* AlLa2MnO6 (space group P4/mmm): PBEsol (remark: doubtful) spin polarization near EF -51.22 %
* PbSrRu2O6 (space group Fm-3m), at 6 GPa: PBEsol spin polarization near EF 14.37 %
* HfSe4V, 2D sheet: PBEsol spin polarization near EF 72.18 %, largest atomic spin magnetic moment 1.164 μB
* FeLi2O3 (space group C2/m), -1% biaxial strain in the (001) plane: vdW-DF (remark: doubtful: the average over energy may be far from the value at the Fermi level itself, and can even change the other way) spin polarization near EF -99.86 %
* GaRu3 (space group P63/mmc): LAK spin polarization near EF -23.68 %, largest atomic spin magnetic moment 0.961 μB
* O6RuSr2Ti (space group P4/mmm), +2.4% biaxial strain in the (001) plane, other dimensions held: r2SCAN (remark: doubtful) spin polarization near EF -89.74 %, largest atomic spin magnetic moment 1.439 μB
* Hf2N5Ru2V (space group I4/mmm): PW91 spin polarization near EF 35.66 %, largest atomic spin magnetic moment 0.927 μB
* N2VZr (space group P4/mmm), on the lattice of ZrNbN2: r2SCAN (remark: doubtful) spin polarization near EF 56.43 %, largest atomic spin magnetic moment 1.946 μB
* β-CoH2O2: r²SCAN+rVV10 spin polarization near EF -100 %, largest atomic spin magnetic moment 2.706 μB
* CoMo3 (space group Pm-3n): PBEsol spin polarization near EF -23.11 %, largest atomic spin magnetic moment 1.042 μB
* BaCoSO (space group Cmcm), spins ferromagnetic: PBEsol (remark: doubtful) spin polarization near EF -51.06 %
* SrVSb2 (space group I4/mmm), on the lattice of SrVBi2: PBEsol (remark: doubtful) spin polarization near EF 33.65 %